Computed values

Ra$_2$Y$_2$O$_5$ (Pbam) was studied in r2SCAN meta-GGA, where its bulk modulus B equals 87 GPa.